First-principles data

formula  space group  system  method  energy relative to the unstrained cell [meV/atom]  mean in-plane stress, positive in tension [GPa]
B2NP  I-42d, no. 122  -3.6% biaxial strain in the (001) plane, other dimensions held  SOGGA11  46.50  -26.20